compound, symmetry, theory, D_calc [g/cm3], energy relative to competing phases [meV/atom], cohesive energy (E_coh) [eV/atom]
AgCu3I4, Pmn21, DFT (r2SCAN), 5.74, 23, 2.66
Ba3HfO5, P4/ncc, DFT (r2SCAN), 6.32, 123, 6.12